DFT results

TaNbP2 (Pc, monoclinic)
functional: PBEsol
lowest optical phonon frequency at Γ (imaginary shown as negative): 136.3 cm⁻¹

GaAl2N3 (P3m1, trigonal), (11-20) face, 4.7 Å thin film
functional: PBE+D3
CBM depth below vacuum: 3.74 eV